Calculated properties

r2SCAN meta-GGA predicts that Ga at the Fe position in triclinic FeCs₄O₃ [P-1, No. 2] (substituted fraction x = 1/4) has a net spin moment of the cell of 13 μB and a largest spin moment on one atom of 3.275 μB.
PET-MAD-S 1.6 (machine-learned potential) predicts that BaMoW2Se3 [P21/m] has a volume of 22.8 Å³/atom.